Calculated properties

We ran a mean-field microkinetic model on optB88-vdW//rev-vdW-DF2 (worse than guessing on published processes) on thermal ALD, film: CoSi₂, starting surface: CoSi₂(111), Si-terminated, pulse sequence: Co₂(CO)₈, Si₂H₆ (doses: 10 Pa for 2 s then 100 Pa for 10 s, with 5 s purges) (remark: this model missed its lab check; growth from the precursor alone may be false; the model has no sink for the precursor's carbon, so any that stays limits growth; unlimited, CVD-like growth from an endless supply of gas, with solid C favoured) and found that its net Co growth per cycle (400 °C) is 65 atoms/nm² and its net Si growth per cycle (400 °C) is 130 atoms/nm².
We ran a mean-field microkinetic model on r²SCAN+rVV10//rev-vdW-DF2 (worse than guessing on published processes) on thermal ALD of CoAl on Al/Co-terminated CoAl(110) from Co(iPr-amd)2, then Al(N(CH3)2)3, then H2 (doses: 10 Pa for 2 s then 100 Pa for 10 s then 100 Pa for 10 s, with 5 s purges, iPr-amd: N,N'-diisopropylacetamidinate) (remark: this model missed its lab check; the precursor already loosens a ligand as it lands; the model has no sink for the precursor's carbon, so any that stays limits growth; the precursor may be bound too weakly, as this method favours another spin; the slab's lower magnetic state isn't used; self-limited growth, off the film's composition, with solid AlN favoured) and found that its net Co growth per cycle (400 °C) is 0.16 atoms/nm².
When an AB thermal ALD cycle for Co on Co(0001) with A = Co(Me-amd)2 and B = H₂O₂ (doses: 10 Pa for 2 s then 100 Pa for 10 s, with 5 s purges, Me-amd: N,N'-dimethylacetamidinate) is calculated with a mean-field microkinetic model on optB88-vdW//rev-vdW-DF2 (worse than guessing on published processes) (remark: this model missed its lab check; the model has no sink for the precursor's carbon, so any that stays limits growth; saturation is unsure, as dense layers rebuild the surface; self-limited growth, with solid Co3O4 favoured), the net Co growth per cycle (300 °C) is 1.3 atoms/nm².